First-principles data

| crystal | space group | theory | remark | bulk modulus [GPa] |
|---|---|---|---|---|
| AlAs2Ba4InSn2 | Pm | MACE-MPA-0 (machine-learned potential) | - | 23 |
| Ag3AuBi4Sr4 | P-43m | SevenNet-l3i5 (machine-learned potential) | - | 43 |
| CrRu2 | C2/m | MACE-MPA-0 (machine-learned potential) | - | 260 |
| Ba2CaB2S6 | C2/m | GGA-PBEsol | - | 43 |
| Co2Fe2NbZr | Imm2 | PET-OMat-S (machine-learned potential) | - | 150 |
| AsCa2Cu8Sb3 | Amm2 | PET-OMat-S (machine-learned potential) | - | 77 |
| AlGa4Pd | I4/mcm | PET-OMat-S (machine-learned potential) | - | 77 |
| Hf4Ni2PdPtSi4 | Pm | r²SCAN | - | 164 |
| CaCs2I4 | I4/mmm | GGA-PBEsol | - | 13 |
| ScAuCuGa | F-43m | PET-OMAD-S (machine-learned potential) | - | 114 |
| La4PPdSSe | P2/m | HISS | - | 74 |
| BRh2 | Pnnm | PET-MAD-S 1.6 (machine-learned potential) | doubtful: it relaxed to a cell whose proportions differ from the given one's by over 8% | 244 |